First-principles data

Crystal  Symmetry  Case  Theory  Result  lab value
CuAu-type copper indium diselenide  -  +3% (001) biaxial strain  HSE  theoretical lowest direct band-gap energy E<sub>dir</sub> 0.471 eV  unstrained CuInSe2 (I-42d): band gap = 1.0 eV
K3 O9 Sb1 Ta2  No. 164  -  LDA (VWN)  theoretical lowest direct band-gap energy E<sub>dir</sub> 3.197 eV  -
Ca2IrRhN2  Pmmm  -  r²SCAN  volume per atom 16.2 Å3/atom  -
Sc-Zr-Al compound ScZr<sub>3</sub>Al<sub>2</sub>  No. 115  -  HSE03  DOS within ~0.2 eV of E<sub>F</sub> 0.623 states/eV per atom  -